Calculated properties

| Compound | System | Method | Remark | log10(A/s⁻¹) at 900 °C (ZPE term included in A) |
|---|---|---|---|---|
| normal-density amorphous SiO2 generated by bond switching | reaction Si-O + H2 → Si-H + H-O of one molecule with one Si-O bond, at one 1.62 Å bond picked as typical, with the attacked Si bonded to 4 O, and the leaving O to 2 Si at an angle of 127° to the bond | transition-state theory on r²SCAN+rVV10 | not checked against measurements; the glass is a bond-switching model; no tunnelling or back reaction | 10.4 |
| amorphous Si40C44H60 (SiC:H, [H] = 42 at.%) | reaction Si-H + H2S → Si-SH + H2 of one molecule with one Si-H bond, at one 1.49 Å bond picked for a low transition state, with the attacked Si bonded to 1 H and 3 C, and the leaving H to 1 Si | transition-state theory on r²SCAN+rVV10 | not checked against measurements; the glass is a bond-switching model; no tunnelling or back reaction | 12.7 |